Computed values

Compound  Space group  Theory  Remark  Result
orthorhombic Sb4Se3  Pnma  r2SCAN+D3(BJ)  -  hole effective mass (harmonic mean over directions) 0.426 m_0
trigonal Li2SrS2  P-3m1  PBEsol  -  hole effective mass (harmonic mean over directions) 0.630 m_0; GH 32.69 GPa; E_Hill 79.57 GPa; elastic stiffness constant C11 85.24 GPa; elastic stiffness constant C12 22.41 GPa
cubic SrHfF6  Fm-3m  SCAN+rVV10  doubtful  hole effective mass (harmonic mean over directions) 6.053 m_0
orthorhombic Rb2Cu2OSe  Amm2  PBEsol  doubtful  hole effective mass (harmonic mean over directions) 0.560 m_0
monoclinic CdAsO2Cl  P21/m  OFR2  -  hole effective mass (harmonic mean over directions) 1.560 m_0
Ca3MgAs2N6  P1  r2SCAN  doubtful  hole effective mass (harmonic mean over directions) 3.317 m_0
tetragonal Ba2HFI2  P-4m2  HSE06  doubtful  hole effective mass (harmonic mean over directions) 1.532 m_0
tetragonal InGe2NbO8  I-4m2  v2-sregTM  doubtful  hole effective mass (harmonic mean over directions) 2.775 m_0